We ran DFT (r2SCAN) on CaSiO$_3$ in R$\bar{3}$, #148 and found that its formation energy is -3.22 eV per atom. Experiment gives CaSiO3 (phase not stated) a formation enthalpy of -1634.9 kJ/mol, or -3.3889 eV/atom (single crystal, 298 K).
When K$_3$AcO$_3$ in Pm$\bar{3}$m, #221 is calculated with DFT (r2SCAN), the formation energy is -2.03 eV per atom.
When CsAuF6 in R-3 is calculated with DFT (r2SCAN), the formation energy is -1.72 eV per atom.
We ran DFT (r2SCAN) on Mn$_2$O$_3$ in C2/c, #15 and found that its formation energy is -2.04 eV per atom. In the lab, Mn2O3 (phase not stated) shows a formation enthalpy of -960 kJ/mol (298 K).